First-principles data

When CH₃CH₂O(ads) on Ru(0001) at a preadsorbed p-cymene coverage of 0.6 nm⁻² (1.59 nm² cell, cymene: p-cymene) is calculated with rev-vdW-DF2, the shortest bond from adsorbate O to surface Ru is 2.14 Å, the C-H bond length within the adsorbate is 1.10 Å, the C-C bond length within the adsorbate is 1.51 Å and the C-O bond length within the adsorbate is 1.45 Å.